Calculated properties

an O vacancy with added H near the interface of HfO2/SiO2 on Si(001), 0.1 Å into the amorphous SiO2 from interface 1, the upper (001) face of Si against SiO2 / r2SCAN (remark: one site in one model; not checked against measurements) / E_bind (EF at Si VBM, relative to interstitial H at 6.5 Å depth in Si, positive = bound): 0.74 eV / binding energy with respect to the hydrogen interstitial 6.5 Å deep in the silicon (positive when bound) for a Fermi level in the middle of the silicon band gap: 0.74 eV / BE vs. interstitial H at depth 6.5 Å in Si (EF at Si CB edge, positive = bound): 0.70 eV